Computed values

## trigonal InGa$_{3}$N$_{2}$As$_{2}$ in P3m1, neutral In monovacancy (VIn), 32-atom host supercell, chemical potentials taken from the elemental phases
DFT (PBEsol) results
remark: doubtful
formation energy: -1.50 eV

## Ca2Ag3Ga4Al in P-4m2, neutral Al-on-Ca antisite, 30-atom cell, from the pure elements
HSE06 hybrid DFT results
remark: doubtful: it includes the strain energy of another functional's geometry
formation energy: 2.47 eV

## HfTiIr2Co2Zn2 in P-4m2, neutral Zn vacancy (site 1 of 2), 32-atom cell, from the pure elements
BEEF-vdW results
formation energy: 2.70 eV

## rhombohedral BiSb$_{2}$Te$_{4}$ in R-3m, neutral Te monovacancy (VTe) (6-fold site), 28-atom host supercell, chemical potentials taken from the elemental phases
r2SCAN meta-GGA results
remark: doubtful: it includes the strain energy of another functional's geometry
formation energy: -0.38 eV

## rhombohedral Zr$_{2}$Nb$_{2}$C$_{3}$ in R-3m, neutral Zr monovacancy (VZr), 28-atom host supercell, chemical potentials taken from the elemental phases
MACE-MPA-0 (machine-learned potential) results
formation energy: 3.78 eV

## rhombohedral In$_{3}$Ga$_{3}$WO$_{12}$ in R3, neutral Ga-on-In antisite defect (GaIn), 38-atom host supercell, chemical potentials taken from the elemental phases
DFT-LDA results
remark: doubtful: it includes the strain energy of another functional's geometry
formation energy: -0.21 eV

## monoclinic YSc$_{3}$Al$_{2}$N$_{6}$ in P2/m, neutral Y-on-Sc antisite defect (YSc) (site 2 of 2), 24-atom host supercell, chemical potentials taken from the elemental phases
rSCAN results
remark: doubtful: it includes the strain energy of another functional's geometry
formation energy: 0.60 eV

## Ag11CuSn3Sb in Pmm2, neutral Ag vacancy (site 6 of 6), 32-atom cell, from the pure elements
r2SCAN+D3(BJ)-ATM results
formation energy: 0.50 eV

## rhombohedral MnSe in R-3m, neutral Se monovacancy (VSe) (site 1 of 2), 24-atom simulation cell, Se-rich chemical potentials
HSE06 hybrid DFT results
remark: not the ground state; doubtful: it includes the strain energy of another functional's geometry
formation energy: 5.51 eV

## ScVPd14 in P4/mmm, neutral Pd vacancy (site 2 of 5), 32-atom cell, from the pure elements
PET-OMat-S (machine-learned potential) results
formation energy: 0.92 eV

## monoclinic Mg$_{2}$Ir$_{3}$Zn$_{6}$ in C2/m, neutral Ir monovacancy (VIr) (next to 1 Ir, 3 Mg and 8 Zn), 33-atom host supercell, chemical potentials taken from the elemental phases
DFT (PBEsol) results
formation energy: 1.15 eV

## hexagonal Ta$_{4}$B$_{3}$Sn in P6$_{3}$/mmc, neutral Sn-on-Ta antisite defect (SnTa) (6-fold site), 48-atom host supercell, chemical potentials taken from the elemental phases
HSE06 hybrid DFT results
remark: doubtful: it includes the strain energy of another functional's geometry
formation energy: 6.49 eV

## triclinic CuN$_{3}$C$_{3}$H$_{4}$Cl in P-1, neutral Cu-on-C antisite defect (CuC) (site 1 of 3), 24-atom host supercell, chemical potentials taken from the elemental phases
rVV10 results
formation energy: 2.71 eV

## Zn3Al in I4/mmm, neutral Al vacancy, 32-atom cell, Zn-rich
SevenNet-l3i5 (machine-learned potential) results
formation energy: 0.07 eV

## trigonal Ga$_{7}$AlN$_{6}$P$_{2}$ in P3m1, neutral interstitial Al (Al$_{\mathrm{i}}$), 48-atom host supercell, chemical potentials taken from the elemental phases
PET-OMAD-S (machine-learned potential) results
formation energy: 0.97 eV

## monoclinic LiCoPO$_{4}$ in C2/c, neutral P-on-Co antisite defect (PCo), 42-atom host supercell, chemical potentials taken from the elemental phases
DFT (PBEsol) results
formation energy: 1.35 eV

## hexagonal Y$_{3}$O in P6$_{3}$22, neutral interstitial N atom (N$_{\mathrm{i}}$), 24-atom simulation cell, Y-rich chemical potentials
MS-B86bl results
remark: doubtful: it includes the strain energy of another functional's geometry
formation energy: -2.93 eV

## tetragonal Al$_{2}$TeSe$_{4}$ in I4/m, neutral Al monovacancy (VAl), 28-atom host supercell, chemical potentials taken from the elemental phases
MACE-MPA-0+D3(BJ) (machine-learned potential) results
formation energy: 2.95 eV

## trigonal Ru$_{2}$Cu$_{7}$Al$_{3}$ in P3m1, neutral Cu monovacancy (VCu) (next to 4 Al, 7 Cu and 3 Ru), 36-atom host supercell, chemical potentials taken from the elemental phases
r2SCAN meta-GGA results
formation energy: 0.45 eV

## tetragonal MgLa$_{3}$Ag$_{4}$ in P4/mmm, neutral Ag monovacancy (VAg) (13-fold site), 32-atom host supercell, chemical potentials taken from the elemental phases
r2SCAN meta-GGA results
remark: doubtful: the cell's symmetry or starting geometry may have kept it from a lower structure
formation energy: 0.88 eV

## monoclinic Ti$_{8}$N$_{3}$O in C2/m, neutral interstitial Ti (Ti$_{\mathrm{i}}$), 36-atom host supercell, chemical potentials taken from the elemental phases
HSE06 hybrid DFT results
remark: doubtful: it includes the strain energy of another functional's geometry
formation energy: 5.27 eV

## tetragonal Y$_{4}$Rh$_{3}$Bi$_{8}$ in P-4m2, neutral Rh-on-Bi antisite defect (RhBi) (site 3 of 4), 30-atom host supercell, chemical potentials taken from the elemental phases
SevenNet-0 (machine-learned potential) results
formation energy: 1.31 eV

## orthorhombic NbRhSi in Pnma, neutral Si-on-Rh antisite defect (SiRh), 24-atom host supercell, chemical potentials taken from the elemental phases
r2SCAN meta-GGA results
formation energy: 2.02 eV

## orthorhombic HfIrGe in Pnma, neutral Ir monovacancy (VIr), 24-atom host supercell, chemical potentials taken from the elemental phases
HSE06 hybrid DFT results
remark: doubtful: it includes the strain energy of another functional's geometry
formation energy: 2.36 eV